Simulation summary

We ran r2SCAN on Sc4In2O9 (P-3c1) and found that its volume is 12.1 Å³/atom.
When a phosphorus-on-aluminum antisite defect (P_Al) in ordered AlAs0.5P0.5 (P-4m2) is calculated with r²SCAN with HSE06 band edges, the zero phonon line (electron capture at charge +2) is 0.97 eV, the relaxation energy (electron capture at charge +2) is 0.24 eV, the mean phonon energy (electron capture at charge +2) is 35 meV, the lower bound on the Huang Rhys factor (electron capture at charge +2) is 6.9, the classical barrier to nonradiative capture (electron capture at charge +2) is 0.53 eV and the emission peak if radiative (electron capture at charge +2) is 0.72 eV.
We ran r²SCAN with HSE06 band edges on chlorine replacing oxygen (Cl_O) in CaZn(CO3)2 (R-3) (under the most favorable growth conditions for the defect) and found that its formation energy with Fermi level at valence band top (charge +1) is -0.19 eV, its formation energy with Fermi level at valence band top (charge 0) is 3.80 eV and its formation energy with Fermi level at valence band top (charge -1) is 7.80 eV.
We ran HSE06 on a (100)-oriented ordered BaHf0.75Ti0.25O3 surface (Amm2) (terminated by HfO2 over BaO, HfO2, BaO and HfO2, from the bulk band edges) and found that its ionization energy is 6.46 eV.
When a (110)-oriented Ga2GeO5 surface (Pnnm) (terminated by 2 O over half a layer of Ga2Ge2O2 and O, from the bulk band edges) is calculated with HSE06, the electron affinity is 5.75 eV.
When a tin-on-titanium antisite defect (Sn_Ti) in TiSn2O4 (P4_2/mbc) (under the most favorable growth conditions for the defect) is calculated with r²SCAN with HSE06 band edges (remark: further charges may be stable), the formation energy with Fermi level at valence band top (charge 0) is 0.35 eV.
We ran HSE06 on a (11-20)-oriented w-BAs surface (terminated by BAs over BAs, from the bulk band edges) and found that its ionization energy is 4.91 eV.
We ran DD-RSH-CAM on interstitial Sn in β-SnSe (Cmcm) (remark: further charges may be stable; By its imaginary polar vibration the perfect crystal would distort at 0 K, and these numbers are for the undistorted form) and found that its transition level above valence band (+2/+1) is 0.33 eV, its transition level below conduction band (+2/+1) is 0.00 eV, its transition level above valence band (+1/0) is 0.33 eV and its transition level below conduction band (+1/0) is 0.00 eV.